DFT results

RPBE predicts that interstitial O at the (011) twin boundary in NiSi with the MnP structure (Γ = 1/0.66 atoms/nm²) (remark: not checked against measurements) has a solute-induced change in the work of separation per solute atom in the Rice-Wang model, solute staying where cleavage leaves it (negative = embrittling) of -2.49 eV. RPBE predicts that carbon solute at the Σ9 (114)[1-10] coincidence-site-lattice symmetric tilt boundary in bcc molybdenum (Γ = 1/0.84 atoms/nm²) (remark: only its sign in r2SCAN was checked against measurements) has a Rice-Wang strengthening energy per solute atom (positive = strengthening, negative = embrittling), solute in its most stable site on either fracture surface of 0.32 eV. PBEsol predicts that Ru-doped Cu Σ5 (310)[001] symmetric tilt grain boundary (fcc) (Γ = 1/0.81 atoms/nm²) (remark: only its sign in r2SCAN was checked against measurements) has a Rice-Wang strengthening energy per solute atom (positive = strengthening, negative = embrittling), solute in its most stable site on either fracture surface of 0.18 eV. PBEsol gives P substituting for Al at the Σ5 (310)[001] symmetric tilt grain boundary in CsCl-type NiAl (one solute atom per 0.78 nm²) (remark: not checked against measurements) a Rice-Wang strengthening energy per solute atom (positive = strengthening, negative = embrittling), solute in its most stable site on either fracture surface of -0.66 eV. r2SCAN predicts that interstitial F at the Σ11 (113)[1-10] symmetric tilt grain boundary in fluorite CoSi2 (Γ = 1/0.94 atoms/nm²) (remark: not checked against measurements; the host has moments that may be an artifact; the fracture surfaces are metastable) has a Rice-Wang strengthening energy per solute atom (positive = strengthening, negative = embrittling), solute in its most stable site on either fracture surface of -2.08 eV, a change in work of separation per unit area (solute at its most stable site on either fracture surface) of -0.36 J/m2 and a surface segregation energy from an interstitial site in bulk CoSi2, solute at its most stable site on either fracture surface (negative if bound) of -4.87 eV. PBEsol predicts that Ta solute at the (11-24)[1-100] symmetrical tilt grain boundary in hcp Ru (Γ = 1/0.65 atoms/nm²) (remark: only its sign in r2SCAN was checked against measurements) has a Rice-Wang strengthening energy per solute atom (positive = strengthening, negative = embrittling), solute in its most stable site on either fracture surface of 0.02 eV. RPBE predicts that Al on Si sites at the (211) twin boundary in C11b MoSi2 (Γ = 1/0.85 atoms/nm²) (remark: not checked against measurements) has a solute-induced change in the work of separation per solute atom in the Rice-Wang model, solute staying where cleavage leaves it (negative = embrittling) of 0.62 eV. r2SCAN predicts that sulfur at the Σ9 (221)[1-10] symmetric tilt grain boundary in fcc rhodium (Γ = 1/0.87 atoms/nm²) (remark: only its sign was checked against measurements; the host has moments that may be an artifact) has a solute-induced change in the work of separation per solute atom in the Rice-Wang model, solute staying where cleavage leaves it (negative = embrittling) of -1.74 eV and a change in work of separation per unit area (solute left in its as-cleaved position) of -0.32 J/m2. r2SCAN predicts that H at the Mo/TiN coincidence phase boundary, (110) plane of Mo against the N-terminated (111) plane of TiN (one impurity atom per 0.98 nm², near-coincidence match of 14:13 surface cells, in-plane rotation 0.8°, misfit accommodated by straining TiN 0.2% and -2.7%) (remark: this method missed its lab check; an idealized interface, with no sites tried inside the TiN; the fracture surfaces are metastable) has a change in Griffith work of interfacial separation per solute atom (Rice-Wang, negative if embrittling), solute on the molybdenum fracture surface of -0.83 eV and a change in ideal work of separation per area, solute remaining on the Mo surface of -0.14 J/m2. RPBE predicts that S substituting for Si at the metastable form of the coincidence interface of C54 TiSi2(001) with N-terminated wurtzite AlN(000-1) (one solute in every 0.79 nm², 4:9 surface cells coincident, 0.1° twist, AlN lattice strained by 2.5% and 1.9%, axes ordered from a (shortest) to c (longest)) (remark: the same calculation in r2SCAN missed its lab check; an idealized interface, with no sites tried inside the AlN; the clean interface may be only metastable; the conductor would break within itself first) has a Rice-Wang change in work of separation per solute atom, solute on the TiSi2 fracture surface (negative if embrittling) of -1.60 eV.